Simulation summary

Formula; System; Theory; Remark; Result
the reaction SiCl* + H* → HCl* + Si* on Si-terminated TiSi(210) (axes b < c < a); -; optB88-vdW//rev-vdW-DF2; not checked against measurements; reaction energy with each species adsorbed separately 1.04 eV
the reaction SiF2I* → SiFI* + F* on Si-terminated hexagonal MoSi2(10-11); -; rev-vdW-DF2; "not checked against measurements; the surface itself rearranges"; reaction energy with each species adsorbed separately -0.02 eV
dissociation step Rh(CO)4(ad) → Rh(CO)3(ad) + CO(ad) on Rh(111) precovered with 4.0 × 10¹⁴ CO/cm²; A = 1.01 nm²; r²SCAN+rVV10//rev-vdW-DF2; "this method puts whole depositions too far uphill; a ligand is bound by another atom than usual; the slab's lower magnetic state isn't used"; reaction energy with each species adsorbed separately -0.56 eV
a-Al2O3 slab with 7.2 surface OH per nm²; "reaction [C2H3O2]* + AlMe3 → Me* + [C2H3O2]AlMe2* (AlMe3 = trimethylaluminium) at a full inhibitor layer of acetic acid (bound by AcOH + OH* → C2H3O2* + H2O; 5.4 per nm²), supercell area of 1.11 nm²"; r²SCAN+rVV10; "not checked against measurements; one patch of a glass that a learned potential made; the reference layer relaxed to a lower form; the slab has a lower form"; reaction energy before product desorption, relative to the separated reactants 0.17 eV